crystal; case; theory; remark; total net Bader charge summed over the adsorbate atoms [e]; adsorbate-induced work function change [eV]; largest harmonic frequency of the adsorbed species [cm⁻¹]
TaBr5 adsorbed on H-precovered (13.8 nm⁻²) Si-terminated TaSi2(10-12); cell cross-section 1.53 nm^2; rev-vdW-DF2; it may split as it lands; -0.13; 0.40; 258